Computed values

The Si$_{As}$ defect (site 3 of 3) in In$_{4}$PAs$_{3}$ [P222$_{1}$] (site fraction 1/12) was studied in LDA (remark: doubtful), where its net spin magnetic moment per cell equals 0.000 μ_B and its largest atomic spin magnetic moment equals 0.000 μ_B.